| crystal | space group | case | functional | remark | result |
|---|---|---|---|---|---|
| PtSbTe | Pmn21 | - | r2SCAN meta-GGA | without LO-TO splitting | highest optical phonon frequency at Γ 187 cm^-1 |
| Sn2Cu | Fm-3m | - | r2SCAN meta-GGA | - | bulk elastic modulus 72 GPa |
| AlGa4N4As | I-4m2 | - | HISS+SOC | - | N(E) within ~0.2 eV of EF 0.025 states/eV per atom |
| MoOBr2I2 | C2/m | - | rVV10 | - | volume 28.2 Å^3/atom |
| ThCa2Te2S2 | Cmmm | - | r2SCAN meta-GGA | doubtful: two programs disagree under PBEsol | average electronic part of the relative permittivity 6.128; directionally averaged long-wavelength refractive index 2.476 |
| GaFeSi | F-43m | - | PET-OMat-S (machine-learned potential) | - | longitudinal wave speed cL in a polycrystal 5.430 km/s; isotropic aggregate VS 2.481 km/s; Debye temperature (elastic) 344.0 K |
| 1T-SnSe2 | - | +2.25% uniaxial strain along [1-100] | rVV10 | - | frequency of the lowest Γ-point optical mode (negative values denote imaginary frequencies) 117.5 cm^-1 |
| Ti5S4 | I4/m | - | r2SCAN meta-GGA | - | mass per unit volume 4.122 g/cc; average nearest-neighbour interatomic distance 2.473 Å; lattice constant a 9.382 Å; c 3.365 Å; mean distance between the Ti site and its first-shell neighbors 2.608 Å |